Relaxed structures from a DFT study of Bi on Si's site at the perfect 60° dislocation in Si (Fd-3m)

They can include metastable forms and reference structures, such as a clean host or a free molecule. Learned potentials proposed many of the starting structures, and made any amorphous part.

The defect in the dipole's cell (BiSi575, charge +1), relaxed in r2SCAN:
576
Lattice="18.2425 -18.9558 -1.0481 21.6862 18.9558 0.6063 0 0 15.3992" pbc="T T T"
Si 23.812 -0.4 -0.185
Si 25.951 0.448 -0.196
Si 17.621 -2.762 -0.062
Si 19.826 -16.201 0.009
Si 22.11 -15.405 0.021
Si 20.042 -6.723 0.049
Si 22.252 -5.928 0.047
Si 15.473 -3.597 0.006
Si 22.086 -3.563 -0.037
Si 24.289 -2.739 -0.019
Si 15.511 -15.407 0.068
Si 15.647 -13.062 0.135
Si 22.269 -13.039 0.07
Si 24.542 -12.282 0.11
Si 17.851 -12.241 0.088
Si 17.89 -9.885 0.106
Si 24.578 -9.891 0.107
Si 20.1 -9.085 0.081
Si 13.497 -6.831 0.145
Si 26.798 -6.688 0.117
Si 15.638 -5.95 0.086
Si 28.775 -3.43 0.109
Si 11.298 -3.179 0.142
Si 13.539 -9.149 0.175
Si 26.832 -9.104 0.165
Si 29.052 -5.834 0.178
Si 11.339 -9.877 0.343
Si 10.893 -0.931 0.331
Bi 31.446 -2.593 0.366
Si 9.127 -6.141 0.482
Si 38.804 -0.425 0.511
Si 32.308 -0.028 0.453
Si 34.601 0.457 0.517
Si 6.912 -6.781 0.605
Si 9.143 -3.856 0.587
Si 34.982 2.785 0.732
Si 4.993 -2.746 0.756
Si 30.787 3.855 0.904
Si 33.024 6.773 0.881
Si 5.438 -0.411 0.968
Si 7.712 0.31 1.038
Si 1.153 0.412 0.973
Si 30.806 6.14 1.004
Si 29.045 0.908 1.149
Si 8.401 2.619 1.132
Si 28.595 9.869 1.142
Si 28.635 3.16 1.339
Si 10.842 3.287 1.341
Si 10.84 5.74 1.295
Si 26.437 6.817 1.338
Si 13.087 9.056 1.312
Si 26.397 9.136 1.309
Si 24.304 13.066 1.349
Si 17.677 5.907 1.432
Si 24.295 5.936 1.396
Si 13.093 6.63 1.358
Si 19.888 6.705 1.431
Si 19.838 9.068 1.4
Si 15.344 9.853 1.373
Si 22.049 9.874 1.377
Si 15.402 12.249 1.37
Si 22.099 12.234 1.395
Si 17.675 13.011 1.412
Si 24.462 15.417 1.418
Si 15.621 2.723 1.494
Si 22.306 2.747 1.542
Si 17.829 3.543 1.514
Si 24.455 3.584 1.476
Si 17.846 15.377 1.462
Si 20.129 16.188 1.474
Si 13.973 -0.458 1.674
Si 20.533 -0.414 1.725
Si 16.112 0.387 1.662
Si 22.709 0.405 1.734
Si 27.171 -0.286 1.753
Si 18.766 -15.398 1.948
Si 18.746 -3.569 1.879
Si 14.373 -2.808 1.926
Si 20.928 -2.761 1.868
Si 16.532 -16.232 1.973
Si 18.93 -13.037 2.003
Si 21.168 -12.24 1.997
Si 21.213 -9.873 2.006
Si 16.795 -9.095 2.037
Si 23.45 -9.087 2.023
Si 16.733 -6.743 2.012
Si 23.404 -6.709 1.985
Si 18.917 -5.929 1.967
Si 25.637 -5.894 2.025
Si 12.362 -3.907 2.046
Si 25.484 -3.51 1.954
Si 27.706 -2.61 2.036
Si 14.58 -12.255 2.069
Si 14.611 -9.92 2.097
Si 27.969 -9.928 2.111
Si 30.221 -6.628 2.143
Si 12.434 -6.189 2.123
Si 10.235 -9.16 2.306
Si 32.531 -5.927 2.262
Si 31.157 0.773 2.309
Si 10.228 -6.861 2.367
Si 35.052 -2.758 2.368
Si 32.758 -3.57 2.468
Si 8.126 -2.95 2.547
Si 35.526 -0.418 2.453
Si 37.794 0.384 2.461
Si 5.865 -5.962 2.552
Si 5.94 -3.636 2.649
Si 33.961 3.628 2.679
Si 10.846 -0.898 2.775
Si 31.745 2.987 2.79
Si 34.058 5.957 2.779
Si 2.195 -0.399 2.898
Si 4.483 0.405 2.937
Si 8.569 -0.669 2.958
Si 4.955 2.742 2.994
Si 29.714 6.835 2.981
Si 29.696 9.136 3.039
Si 7.301 3.462 3.06
Si 7.418 5.853 3.093
Si 27.55 6.048 3.244
Si 9.708 6.593 3.197
Si 11.961 9.892 3.22
Si 25.309 9.934 3.227
Si 12.149 2.623 3.321
Si 14.286 5.874 3.305
Si 16.521 6.686 3.344
Si 23.19 6.726 3.319
Si 16.485 9.065 3.309
Si 23.137 9.08 3.295
Si 18.723 9.853 3.326
Si 18.78 12.221 3.337
Si 25.346 12.26 3.26
Si 21.019 13.026 3.331
Si 25.555 2.798 3.418
Si 14.395 3.491 3.383
Si 21.173 3.556 3.447
Si 27.643 3.722 3.372
Si 21.007 5.914 3.363
Si 21.198 15.386 3.39
Si 23.44 16.219 3.371
Si 12.689 0.305 3.502
Si 18.991 2.746 3.461
Si 17.218 -0.424 3.629
Si 19.381 0.399 3.622
Si 23.917 -0.39 3.682
Si 26.084 0.49 3.686
Si 22.085 -3.559 3.819
Si 17.629 -2.767 3.795
Si 19.829 -16.196 3.862
Si 15.473 -15.427 3.904
Si 22.109 -15.395 3.872
Si 22.272 -13.029 3.92
Si 17.842 -12.25 3.936
Si 20.097 -9.086 3.93
Si 20.042 -6.722 3.897
Si 15.638 -5.955 3.942
Si 22.253 -5.925 3.898
Si 15.483 -3.601 3.851
Si 11.22 -2.998 3.856
Si 24.293 -2.74 3.85
Si 15.632 -13.073 3.974
Si 24.545 -12.269 3.958
Si 17.886 -9.89 3.955
Si 24.588 -9.877 3.956
Si 26.844 -9.081 4.015
Si 13.51 -6.87 4.05
Si 26.829 -6.657 3.97
Si 29.081 -5.772 4.035
Si 29.072 -3.326 3.98
Si 13.543 -9.179 4.055
Si 11.337 -9.897 4.2
Si 31.506 -2.631 4.234
Si 32.082 -0.294 4.209
Si 9.136 -6.095 4.319
Si 34.419 0.421 4.333
Si 6.922 -6.754 4.446
Si 9.136 -3.797 4.411
Si 38.822 -0.43 4.373
Si 5.019 -2.747 4.622
Si 34.93 2.745 4.567
Si 33.016 6.751 4.742
Si 1.146 0.419 4.82
Si 30.794 3.813 4.795
Si 5.54 -0.423 4.859
Si 30.799 6.106 4.874
Si 7.882 0.289 4.976
Si 8.434 2.624 4.993
Si 28.598 9.894 4.987
Si 26.424 6.857 5.133
Si 26.394 9.168 5.128
Si 10.857 3.294 5.2
Si 10.847 5.743 5.15
Si 24.296 5.942 5.24
Si 13.097 6.63 5.21
Si 13.088 9.054 5.167
Si 15.349 9.837 5.233
Si 22.05 9.874 5.228
Si 15.405 12.223 5.242
Si 22.101 12.235 5.248
Si 24.311 13.062 5.211
Si 15.61 2.723 5.341
Si 28.714 2.987 5.327
Si 24.445 3.587 5.33
Si 17.674 5.904 5.283
Si 19.887 6.702 5.284
Si 19.839 9.067 5.253
Si 17.675 13.007 5.266
Si 17.871 15.373 5.336
Si 24.478 15.416 5.282
Si 20.144 16.184 5.333
Si 22.299 2.753 5.385
Si 17.825 3.537 5.365
Si 13.841 -0.503 5.496
Si 16.007 0.376 5.497
Si 20.546 -0.415 5.556
Si 22.708 0.41 5.55
Si 18.749 -3.573 5.734
Si 20.929 -2.762 5.722
Si 27.246 -0.317 5.676
Si 16.511 -16.23 5.814
Si 18.754 -15.401 5.795
Si 21.165 -12.242 5.848
Si 23.409 -6.708 5.835
Si 18.924 -5.931 5.818
Si 12.289 -3.737 5.809
Si 25.531 -3.511 5.793
Si 14.374 -2.811 5.763
Si 18.925 -13.041 5.853
Si 14.595 -12.273 5.925
Si 21.213 -9.874 5.856
Si 16.799 -9.095 5.888
Si 23.452 -9.087 5.872
Si 16.741 -6.741 5.862
Si 12.385 -6.062 5.939
Si 25.643 -5.893 5.874
Si 27.78 -2.638 5.855
Si 14.627 -9.948 5.956
Si 27.973 -9.92 5.96
Si 30.229 -6.618 5.985
Si 10.238 -9.141 6.148
Si 32.518 -5.874 6.091
Si 32.649 -3.48 6.147
Si 10.219 -6.839 6.207
Si 34.997 -2.753 6.194
Si 31.373 0.662 6.223
Si 35.474 -0.417 6.252
Si 37.761 0.388 6.288
Si 5.882 -5.956 6.408
Si 8.188 -2.95 6.42
Si 29.093 0.885 6.401
Si 5.985 -3.627 6.512
Si 34.002 3.629 6.538
Si 31.816 2.943 6.642
Si 34.074 5.955 6.633
Si 2.179 -0.395 6.731
Si 4.446 0.417 6.747
Si 4.956 2.748 6.836
Si 29.703 6.86 6.824
Si 8.771 -0.726 6.915
Si 7.302 3.479 6.9
Si 7.419 5.865 6.938
Si 29.698 9.158 6.882
Si 9.708 6.602 7.045
Si 27.57 3.894 7.136
Si 27.5 6.176 7.061
Si 23.144 9.082 7.145
Si 11.962 9.902 7.07
Si 25.327 9.91 7.087
Si 25.364 12.246 7.115
Si 12.151 2.591 7.18
Si 14.391 3.48 7.237
Si 14.283 5.865 7.157
Si 21.015 5.912 7.213
Si 16.519 6.676 7.198
Si 23.199 6.729 7.169
Si 16.486 9.053 7.164
Si 18.721 9.85 7.177
Si 18.777 12.218 7.189
Si 21.016 13.022 7.182
Si 21.199 15.381 7.245
Si 23.431 16.223 7.217
Si 18.994 2.744 7.31
Si 25.558 2.794 7.255
Si 21.177 3.553 7.3
Si 17.216 -0.42 7.444
Si 12.752 0.278 7.425
Si 23.818 -0.402 7.515
Si 19.392 0.398 7.451
Si 25.958 0.443 7.504
Si 17.616 -2.762 7.637
Si 19.826 -16.2 7.709
Si 22.111 -15.402 7.721
Si 20.043 -6.724 7.748
Si 22.253 -5.927 7.746
Si 15.469 -3.598 7.706
Si 22.098 -3.562 7.663
Si 24.306 -2.739 7.681
Si 15.485 -15.43 7.767
Si 15.637 -13.079 7.835
Si 22.274 -13.034 7.77
Si 24.548 -12.272 7.81
Si 17.843 -12.25 7.788
Si 17.887 -9.891 7.805
Si 24.591 -9.877 7.806
Si 20.098 -9.087 7.78
Si 13.496 -6.832 7.844
Si 26.838 -6.652 7.818
Si 15.636 -5.95 7.785
Si 29.092 -3.307 7.834
Si 11.297 -3.179 7.842
Si 13.538 -9.149 7.874
Si 26.847 -9.077 7.865
Si 29.092 -5.761 7.882
Si 11.339 -9.877 8.043
Si 10.893 -0.931 8.031
Si 31.535 -2.628 8.05
Si 32.234 -0.32 8.142
Si 9.126 -6.14 8.182
Si 38.805 -0.425 8.211
Si 34.509 0.402 8.215
Si 6.911 -6.778 8.305
Si 9.143 -3.855 8.287
Si 34.951 2.737 8.429
Si 4.998 -2.746 8.455
Si 30.792 3.846 8.6
Si 33.023 6.773 8.581
Si 5.441 -0.411 8.668
Si 7.714 0.31 8.737
Si 1.154 0.413 8.672
Si 30.809 6.133 8.703
Si 29.044 0.915 8.847
Si 8.403 2.619 8.832
Si 28.593 9.873 8.843
Si 28.638 3.163 9.039
Si 10.842 3.287 9.04
Si 10.841 5.741 8.994
Si 26.435 6.818 9.038
Si 13.088 9.055 9.012
Si 26.397 9.137 9.009
Si 24.306 13.065 9.049
Si 17.68 5.902 9.132
Si 24.294 5.936 9.095
Si 13.094 6.63 9.058
Si 19.889 6.704 9.131
Si 19.84 9.066 9.1
Si 15.344 9.854 9.072
Si 22.05 9.873 9.076
Si 22.102 12.232 9.095
Si 15.394 12.25 9.07
Si 17.668 13.017 9.111
Si 24.469 15.416 9.118
Si 15.62 2.722 9.194
Si 22.306 2.747 9.241
Si 17.83 3.539 9.214
Si 24.455 3.583 9.173
Si 17.843 15.386 9.162
Si 20.128 16.187 9.175
Si 13.973 -0.458 9.373
Si 20.533 -0.414 9.423
Si 16.111 0.386 9.361
Si 22.709 0.405 9.43
Si 27.182 -0.292 9.451
Si 18.762 -15.398 9.645
Si 18.744 -3.57 9.575
Si 25.533 -3.501 9.637
Si 14.371 -2.808 9.626
Si 20.926 -2.762 9.56
Si 16.526 -16.235 9.668
Si 18.93 -13.038 9.701
Si 21.168 -12.239 9.695
Si 21.216 -9.872 9.704
Si 16.793 -9.098 9.735
Si 23.454 -9.083 9.72
Si 16.732 -6.745 9.71
Si 23.412 -6.704 9.682
Si 18.915 -5.93 9.664
Si 25.646 -5.886 9.717
Si 12.361 -3.907 9.746
Si 27.776 -2.608 9.69
Si 14.576 -12.26 9.767
Si 14.609 -9.923 9.795
Si 27.972 -9.926 9.808
Si 30.228 -6.626 9.828
Si 12.433 -6.189 9.822
Si 32.518 -5.886 9.939
Si 10.234 -9.16 10.005
Si 32.647 -3.497 9.96
Si 34.997 -2.76 10.044
Si 31.17 0.719 9.961
Si 10.228 -6.86 10.067
Si 35.512 -0.429 10.132
Si 8.127 -2.95 10.247
Si 37.781 0.383 10.153
Si 5.865 -5.961 10.253
Si 5.941 -3.636 10.35
Si 33.956 3.62 10.37
Si 10.847 -0.899 10.476
Si 31.752 2.942 10.466
Si 34.056 5.949 10.475
Si 2.199 -0.399 10.596
Si 4.485 0.405 10.635
Si 8.569 -0.669 10.658
Si 4.957 2.742 10.693
Si 29.712 6.836 10.674
Si 29.695 9.138 10.736
Si 7.302 3.464 10.758
Si 7.42 5.854 10.791
Si 27.549 6.05 10.943
Si 9.708 6.595 10.895
Si 11.961 9.896 10.917
Si 25.309 9.934 10.928
Si 12.149 2.622 11.021
Si 14.286 5.872 11.003
Si 16.523 6.681 11.041
Si 23.19 6.725 11.019
Si 16.487 9.059 11.002
Si 23.138 9.079 10.995
Si 18.724 9.853 11.023
Si 18.78 12.221 11.031
Si 25.346 12.26 10.96
Si 21.02 13.025 11.029
Si 25.554 2.8 11.115
Si 14.395 3.49 11.083
Si 21.172 3.556 11.146
Si 27.643 3.724 11.07
Si 21.007 5.913 11.063
Si 21.206 15.385 11.083
Si 23.445 16.219 11.069
Si 12.689 0.304 11.202
Si 18.991 2.744 11.161
Si 17.218 -0.425 11.328
Si 19.381 0.398 11.321
Si 23.916 -0.389 11.378
Si 26.083 0.491 11.374
Si 22.084 -3.559 11.504
Si 17.628 -2.768 11.492
Si 24.291 -2.741 11.516
Si 19.828 -16.196 11.558
Si 15.473 -15.427 11.601
Si 22.109 -15.395 11.569
Si 22.272 -13.03 11.618
Si 17.841 -12.251 11.634
Si 20.097 -9.087 11.627
Si 20.041 -6.723 11.593
Si 15.637 -5.956 11.64
Si 22.252 -5.926 11.59
Si 15.483 -3.602 11.55
Si 11.22 -2.998 11.556
Si 15.631 -13.073 11.672
Si 24.545 -12.27 11.656
Si 17.885 -9.891 11.653
Si 24.588 -9.878 11.653
Si 26.844 -9.082 11.712
Si 13.509 -6.871 11.749
Si 26.828 -6.658 11.663
Si 29.08 -5.773 11.719
Si 29.068 -3.327 11.667
Si 13.542 -9.181 11.753
Si 31.502 -2.633 11.845
Si 11.336 -9.901 11.897
Si 32.078 -0.297 11.895
Si 9.136 -6.096 12.02
Si 34.418 0.417 12.018
Si 6.922 -6.754 12.146
Si 9.136 -3.797 12.112
Si 38.821 -0.431 12.06
Si 5.018 -2.747 12.322
Si 34.93 2.743 12.259
Si 33.014 6.747 12.437
Si 1.145 0.419 12.515
Si 30.791 3.802 12.464
Si 5.539 -0.423 12.558
Si 30.796 6.098 12.561
Si 7.882 0.288 12.675
Si 8.434 2.624 12.692
Si 28.598 9.894 12.685
Si 10.846 5.743 12.848
Si 26.424 6.857 12.833
Si 26.394 9.168 12.829
Si 10.857 3.294 12.899
Si 24.296 5.943 12.939
Si 13.097 6.629 12.908
Si 13.088 9.053 12.86
Si 15.348 9.838 12.916
Si 22.05 9.874 12.927
Si 15.404 12.225 12.904
Si 22.101 12.235 12.946
Si 24.31 13.062 12.91
Si 15.61 2.723 13.041
Si 28.712 2.985 13.026
Si 24.444 3.588 13.027
Si 17.674 5.904 12.983
Si 19.887 6.702 12.984
Si 19.839 9.067 12.951
Si 17.673 13.007 12.959
Si 17.865 15.373 12.993
Si 24.478 15.416 12.981
Si 20.141 16.183 13.016
Si 22.298 2.753 13.084
Si 17.825 3.537 13.065
Si 13.841 -0.503 13.196
Si 16.007 0.375 13.196
Si 22.707 0.41 13.247
Si 20.544 -0.415 13.255
Si 18.751 -3.573 13.431
Si 20.931 -2.762 13.414
Si 27.232 -0.311 13.371
Si 16.515 -16.228 13.51
Si 18.757 -15.401 13.492
Si 21.165 -12.244 13.546
Si 23.398 -6.715 13.531
Si 18.925 -5.93 13.516
Si 12.29 -3.738 13.509
Si 25.473 -3.525 13.472
Si 14.376 -2.811 13.463
Si 27.699 -2.646 13.495
Si 18.925 -13.041 13.55
Si 14.598 -12.269 13.622
Si 21.209 -9.876 13.554
Si 16.8 -9.094 13.586
Si 23.447 -9.094 13.569
Si 16.742 -6.74 13.561
Si 12.385 -6.063 13.638
Si 25.63 -5.905 13.564
Si 14.628 -9.945 13.655
Si 27.969 -9.924 13.656
Si 30.221 -6.625 13.668
Si 32.741 -3.549 13.653
Si 10.238 -9.143 13.846
Si 32.527 -5.916 13.77
Si 10.22 -6.84 13.906
Si 35.039 -2.755 13.872
Si 35.485 -0.411 13.933
Si 31.368 0.709 13.881
Si 37.772 0.387 13.98
Si 5.882 -5.957 14.108
Si 8.187 -2.95 14.12
Si 29.089 0.879 14.104
Si 5.984 -3.628 14.213
Si 34.01 3.636 14.232
Si 31.815 2.982 14.333
Si 34.076 5.961 14.33
Si 2.175 -0.395 14.427
Si 4.443 0.417 14.446
Si 4.954 2.747 14.535
Si 29.704 6.855 14.516
Si 8.771 -0.726 14.616
Si 7.301 3.477 14.599
Si 7.417 5.863 14.636
Si 29.699 9.154 14.578
Si 9.707 6.599 14.743
Si 27.57 3.892 14.835
Si 27.502 6.175 14.76
Si 23.143 9.082 14.845
Si 11.961 9.895 14.766
Si 25.326 9.91 14.787
Si 25.363 12.247 14.815
Si 12.151 2.591 14.879
Si 14.392 3.481 14.936
Si 14.282 5.866 14.856
Si 21.015 5.913 14.913
Si 16.517 6.681 14.895
Si 23.198 6.729 14.869
Si 16.483 9.06 14.857
Si 18.72 9.851 14.875
Si 18.777 12.218 14.883
Si 21.014 13.023 14.88
Si 21.19 15.383 14.936
Si 23.425 16.224 14.914
Si 18.994 2.745 15.01
Si 25.555 2.798 14.954
Si 21.178 3.553 15
Si 17.216 -0.42 15.144
Si 12.752 0.278 15.125
Si 19.392 0.398 15.152
